Computed values

According to r²SCAN on r²SCAN+rVV10 geometries, a surface N atom (bonded to H and 2 Si, and to Ru of the adsorbate; donating an H bond to N; 2.0 Å below the adsorbate-free surface's top heavy atom) beside intact adsorbed RuO4 on amorphous Si3N4 with 4.3 NH2 and 4.3 NH per nm² (coverage 0.86 per nm²) (remark: one small patch, and a learned potential made the glass; the surface is metastable, as it has a lower form; a bond of the surface opens) has a Q_Bader of N (ground state) of -1.89 e and a net Bader charge of the core-ionized nitrogen atom, core-hole charge included of -1.56 e.